Computed values

KY2AgO4 in C2/m, (010) surface, 3.4 Å film / DFT (PBEsol) / CBM depth below vacuum 1.69 eV
AuGaTe$_{2}$ (11$\bar{2}$0) in R3m, film thickness 6.7 Å / DFT (PBEsol) / CBM depth below vacuum 4.74 eV
trigonal Te (10$\bar{1}$1) in P3$_{1}$21, film thickness 9.5 Å / HSE03 (remark: doubtful: the step to a band edge, which was taken from another method's bands, may not hold here) / CBM depth below vacuum 4.45 eV; vs experiment: Te (P3121): electron affinity = 4.6 eV
Cd$_{2}$ZnSSe$_{2}$ (010) in Cm, film thickness 6.3 Å / HSE06@PBE / CBM depth below vacuum 3.88 eV
Ga$_{2}$PAs (11$\bar{2}$0) in P3m1, film thickness 5.9 Å / DFT (PBE) / CBM depth below vacuum 4.53 eV
CdSb-type ZnAs (001), film thickness 11.5 Å / BLYP+D3 / CBM depth below vacuum 3.73 eV
InGaPSb in R3m, (11-20) surface, 6.4 Å film / r²SCAN+SOC / CBM depth below vacuum 4.67 eV
Sb$_{2}$Te$_{3}$, freestanding sheet / PBE+D4 / CBM depth below vacuum 4.35 eV